DFT results

When tetragonal NbAl₂Ga [#119] is calculated with MACE-MPA-0 (machine-learned potential), the energy of mixing from NbGa3 and NbAl3 in the I4/mmm structure is -11.08 meV/atom.